DFT results

r2SCAN+U shifted to the HSE06 gap run on ZnNi2O4 (space group I41/a) finished: refractive index at 589 nm (across c) = 3.70, refractive index at 589 nm (along c) = 3.31
r2SCAN+rVV10 shifted to the HSE06 gap run on (NO2)IrF6 (space group Cmmm) finished: refractive index at 589 nm (along a) = 1.76, refractive index at 589 nm (along b) = 2.07, refractive index at 589 nm (along c) = 1.79
r2SCAN+rVV10 shifted to the HSE06 gap run on C₁₂H₉GdN₂O₈ (space group Cc) finished: refractive index at 589 nm (at 18° from c) = 1.62, refractive index at 589 nm (at 11° from a) = 2.07, refractive index at 589 nm (along b) = 2.18
r2SCAN shifted to the HSE06 gap run on SrH₂BrF₈ (space group P1̄) finished: refractive index at 589 nm (at 42° from b) = 1.70, refractive index at 589 nm (at 27° from a) = 1.78, refractive index at 589 nm (at 23° from c) = 1.92
r2SCAN+U shifted to the HSE06 gap run on Ca2CrZrO6 (space group P21/c) finished: refractive index at 589 nm (along b) = 2.28, refractive index at 589 nm (at 8° from a) = 2.36, refractive index at 589 nm (nearly perpendicular to the ab plane) = 2.48
r2SCAN+U shifted to the HSE06 gap run on ZnMnF₆ (space group R3̄) finished: refractive index at 589 nm (across c) = 1.72, refractive index at 589 nm (along c) = 1.73
r2SCAN+rVV10 shifted to the HSE06 gap run on Sr₃S₂Cl₂ (space group C2/m) finished: refractive index at 589 nm (at 45° from c) = 1.83, refractive index at 589 nm (at 31° from a) = 1.88, refractive index at 589 nm (along b) = 1.89
r2SCAN shifted to the HSE06 gap run on AcScGeO₅ (space group C2/c) finished: refractive index at 589 nm (nearly perpendicular to the bc plane) = 1.87, refractive index at 589 nm (along b) = 1.93, refractive index at 589 nm (at 10° from c) = 1.95
r2SCAN+rVV10 shifted to the HSE06 gap run on KNaAs₃ (space group Fmmm) finished: refractive index at 589 nm (along a) = 2.70, refractive index at 589 nm (along b) = 1.64, refractive index at 589 nm (along c) = 2.18
r2SCAN+U shifted to the HSE06 gap run on AgCoO2 (space group P63/mmc) finished: refractive index at 589 nm (across c) = 2.91, refractive index at 589 nm (along c) = 2.76
r2SCAN shifted to the HSE06 gap run on LiPdIrF₆ (space group P3̄1c) finished: refractive index at 589 nm (across c) = 2.40, refractive index at 589 nm (along c) = 2.51
r2SCAN+U shifted to the HSE06 gap run on Li4CrGeO6 (space group C2) finished: refractive index at 589 nm (at 7° from c) = 1.92, refractive index at 589 nm (nearly perpendicular to the bc plane) = 2.14, refractive index at 589 nm (along b) = 2.16
r2SCAN shifted to the HSE06 gap run on Na₄YSc₃Se₈ (space group R3̄m) finished: refractive index at 589 nm (across c) = 2.75, refractive index at 589 nm (along c) = 2.48
r2SCAN shifted to the HSE06 gap run on Sr₂Ga₂F₁₀·H₂O (space group Cmce) finished: refractive index at 589 nm (along a) = 1.48, refractive index at 589 nm (along b) = 1.47, refractive index at 589 nm (along c) = 1.46
r2SCAN+U shifted to the HSE06 gap run on Na₃ScMo₂O₆ (space group C2/m) finished: refractive index at 589 nm (perpendicular to the ab plane) = 1.98, refractive index at 589 nm (along a) = 2.20, refractive index at 589 nm (along b) = 2.20
r2SCAN shifted to the HSE06 gap run on indium gallium zinc oxide (space group Cmcm) finished: refractive index at 589 nm (along a) = 1.95, refractive index at 589 nm (along b) = 1.99, refractive index at 589 nm (along c) = 1.98